Computed values

HSE06 hybrid DFT run on an As vacancy near the interface of Al2O3 on As-terminated GaAs(001), 6.5 Å into the GaAs from interface 1, the upper As-terminated (001) face of GaAs against Al2O3, at a site bonded to 4 Ga (remark: one site in one model; one charge is only metastable; this method missed its lab check) finished: +3/+1 trap level above the GaAs valence band edge = -0.14 eV, CTL (+3/+1) depth below the GaAs CBM = 1.39 eV, (+3/+1) charge transition level above the VBM of amorphous Al2O3 = 3.80 eV, EC − Et (+3/+1, a-Al2O3) = 1.64 eV, +2/+1 trap level above the GaAs valence band edge = -0.37 eV, CTL (+2/+1) depth below the GaAs CBM = 1.62 eV